Calculated properties

[r2SCAN+rVV10] BeBr4LiRb (P2_1/m): nearest neighbours (Be–Br) = 2.15 Å, nearest neighbours (Li–Br) = 2.51 Å, nearest neighbours (Rb–Br) = 3.41 Å
[DFT-r2SCAN] H2PRb (C2/c): energy of formation = -0.4 eV per atom